{"formula": "reactant complex of the gas-phase ligand exchange IrCp(CO)2 + AlCl3 → IrCl(CO)2 + AlCpCl2", "case": "singlet", "xc": "PW6B95-D3(BJ)//ωB97X-D3(BJ)", "remark": "not checked against measurements", "enthalpy at 298 K relative to the separated reactants [kJ/mol]": -126.7}
{"formula": "gaseous CHF2I⁻", "case": "doublet, in loosely held pieces, anion of: difluoroiodomethane", "xc": "ωB97X-D3(BJ)", "Hirshfeld charge on the C atom [e]": 0.04, "Hirshfeld charge on the H atom [e]": 0.04, "Hirshfeld charge on each F atom [e]": -0.11, "Hirshfeld charge on the I atom [e]": -0.86, "Hirshfeld spin population on the C atom": 0.71, "Hirshfeld spin population on the H atom": 0.06}
{"formula": "interstitial H near the interface of Si4O5N2 on Si(001)", "case": "1.9 Å into the amorphous Si4O5N2 from interface 2, bonded to 1 N at charge +1, bonded to 1 Si at charge -1, Fermi level at the VBM of Si, against H2 molecules", "xc": "r2SCAN", "remark": "one site in one model; not checked against measurements", "formation energy (charge +1) [eV]": 0.05, "formation energy (charge 0) [eV]": 1.12}
{"formula": "clean Mo(110)", "case": "C atom (bonded to H and 2 C, and to Mo of the surface; one of 2 alike) of intact adsorbed HfCp2Me2, coverage 0.89 per nm²", "xc": "r2SCAN ΔSCF on r2SCAN+rVV10 geometries", "remark": "its lab check passed, but had no case like this; partly dissociated, with a bond stretched by over 18%; at best metastable, as a reacted form is lower", "core-level C 1s binding energy (from the Fermi level, calibrated to one measured line) [eV]": 284.06}
{"formula": "w-GaN with 12.5% Ge and 4.17% compensating vacancies on the cation sublattice", "case": "stress-free, one quasi-random Ga40Ge6N48 cell, single domain", "xc": "LDA", "remark": "not checked against measurements", "elastic constant C11 [GPa]": 337, "elastic constant C12 [GPa]": 124, "elastic constant C13 [GPa]": 91, "elastic constant C33 [GPa]": 373, "elastic constant C44 [GPa]": 90}
{"formula": "clean (100) surface of TiN", "case": "reaction Ru(EtCp)(dmpd) → Ru(EtCp)* + dmpd* (Ru(EtCp)(dmpd) = (2,4-dimethylpentadienyl)(ethylcyclopentadienyl)ruthenium) at a full inhibitor layer of butanethiol (bound by BuSH → C4H9S* + ½ H2; 5.6 per nm²), less one molecule per cell,, 1.78 nm² cell", "xc": "r2SCAN+rVV10", "remark": "not checked against measurements; from a constrained structure, not a true saddle; the inhibitors move aside, over an unknown barrier; the reference layer relaxed to a lower form", "transition-state energy (relative to the separated reactants) [eV]": 7.97, "shift of the transition-state energy by the inhibitor (inhibited less uninhibited surface, each at its best site) [eV]": 7.89}
{"formula": "bilayer of GaSe-type In2SSe (Se-In-In-S from the bottom) on InSe in AbbA CbbC stacking", "case": "sites lettered from the bottom, anions in capitals, strained to a common lattice", "xc": "rev-vdW-DF2 with spin-orbit coupling", "remark": "not checked against measurements", "valence band maximum relative to the vacuum above (at 0.22 of the way from Γ to K) [eV]": -6.073, "share of the valence band maximum on layer 1 from the bottom [%]": 48, "share of the valence band maximum on layer 2 from the bottom [%]": 52, "conduction band minimum relative to the vacuum above (at Γ) [eV]": -5.120, "share of the conduction band minimum on layer 1 from the bottom [%]": 42, "share of the conduction band minimum on layer 2 from the bottom [%]": 58}
{"formula": "N substituting for one Si atom at a depth of 1.9 Å in Si-terminated NbSi2(10-12)", "case": "N relaxes off the site", "xc": "BEEF-vdW on rescaled rev-vdW-DF2 geometries", "remark": "the same calculation in rev-vdW-DF2 missed its lab check on pure metals", "substitution energy (N taken from gaseous NH3 minus 3/2 H2, Si returned to solid Si) [eV]": 2.20, "segregation energy (from the like site 4.1 Å deep, negative if this site is favored) [eV]": -1.08}
{"formula": "Ir substituting for Al at the metastable form of the coincidence interface of IrAl(110) with O-terminated α-quartz SiO2(0001)", "case": "one antisite atom per 1.27 nm², matched at 10:6 surface cells, rotated by 0°, SiO2 strained by 1.4% and -0.6%", "xc": "PBEsol", "remark": "the same calculation in r2SCAN missed its lab check; an idealized interface, with no sites tried inside the SiO2; the partner has distorted; the clean interface may be only metastable; the conductor would break within itself first; the fracture surfaces are metastable; the bare oxygen-rich face may have a lower form", "Rice-Wang change in the work of separation per antisite atom (negative if embrittling) (antisite atom on the IrAl fracture surface) [eV]": -0.68}
{"formula": "clean Co(0001)", "case": "tricarbonyl(trimethylenemethane)ruthenium adsorbed on a full inhibitor layer of aniline (bound by aniline → C6H6N* + ½ H2; 2.0 per nm²), less one molecule per cell,, 1.47 nm² cell, gas at 10 Pa", "xc": "transition-state theory on optB88-vdW//r2SCAN+rVV10", "remark": "not checked against measurements; with estimated vibrations", "log10 of the equilibrium fractional coverage by the intact molecule, ignoring reactions (250 °C)": -7.7}
{"formula": "gaseous InH(NH3)", "case": "name: amminehydridoindium", "xc": "ωB97M-V without VV10//ωB97X-D3(BJ)", "remark": "not checked against measurements", "mean static electronic polarizability [Å³]": 10.5}
{"formula": "CH2CHCH2* + O* → CH2CCH2* + OH* on Ir(111)", "xc": "RPBE//rev-vdW-DF2", "remark": "not checked against measurements", "reaction energy (each species adsorbed separately) [eV]": 0.22}
{"formula": "low-density a-InGaZnO4 model with ρ = 5.53 g·cm⁻³", "case": "Ga atom (bonded to 4 O; 3.21 Å from the defect) at an O vacancy (charge +2; the missing O was bonded to 1 In, 1 Ga and 2 Zn; nearest metals Ga at 2.4 Å, In at 2.5 Å, Zn at 2.5 Å, Zn at 2.8 Å and Ga at 3.2 Å)", "xc": "r2SCAN", "remark": "not checked against measurements; a learned potential made the glass; without the cell's charged background, about 0.2 eV higher per unit of positive charge; with the core hole its sign may differ", "initial-state Ga 1s binding-energy shift (relative to its element's mean in the defect-free film) [eV]": -0.26, "initial-state Ga 1s binding-energy shift (relative to the same atom without the defect) [eV]": 0.04}
{"formula": "amorphous oxide with a metal composition of In:Ga:Zn = 2:3:1", "case": "In atom (bonded to 6 O; 3.74 Å from the defect) at an O vacancy holding one H (charge -1; as H on metal; the missing O was bonded to 1 In and 2 Ga; nearest metals Ga at 1.6 Å, Ga at 2.2 Å, In at 2.5 Å, Ga at 2.7 Å and Ga at 3.5 Å)", "xc": "r2SCAN", "remark": "such values missed their lab check, which had only other elements; a learned potential made the glass; it may ionize in a larger cell; metals trap two of the electrons, and in HSE06 such forms are almost never as stable as charge +1", "quadrupole coupling C_Q of ¹¹⁵In [MHz]": 305, "field-gradient asymmetry η": 0.52}
{"formula": "Zn in place of one W atom 2.2 Å below the W(110) surface", "xc": "BEEF-vdW on rescaled rev-vdW-DF2 geometries", "remark": "the same calculation in rev-vdW-DF2 missed its lab check on pure metals", "substitution energy (Zn taken from solid Zn, W returned to solid W) [eV]": 1.28, "segregation energy (from the like site 4.4 Å deep, negative if this site is favored) [eV]": 0.09}
{"formula": "gas-phase reaction [Lu(NH2)3]2 → 2 Lu(NH2)3", "xc": "PBE0-D3(BJ)", "remark": "not checked against measurements", "dissociation enthalpy at 298 K [kJ/mol]": 272.0, "reaction entropy at 298 K and 1 bar [J/(mol K)]": 210}